Simulation summary

Within DFT (r2SCAN), Cu3AsS2Se2 (Fmm2) (+0.8% biaxial strain in the (100) plane) is found to have a volume of 20 A^3/atom.